According to PBEsol+D3(BJ), a cadmium dopant on a lithium site (Cd_Li) in Na3LiI4 [P-43m, no. 215] (sublattice concentration 1/4) has a calculated widest gap near the Fermi level of 2.625 eV and a calculated gap between filled and empty levels of 0.204 eV.
According to vdW-DF-cx, SnPtS2Se2 [P2/m] has a calculated widest gap near the Fermi level of 0.713 eV and a calculated gap between filled and empty levels of 0.713 eV.